- In7P3As4 (space group R3m, no. 160), neutral phosphorus vacancy defect (Vac_{P}) (site 1 of 3), 42 atoms per supercell, pure elements as reference: DFT-r2SCAN (remark: doubtful) E_form 2.76 eV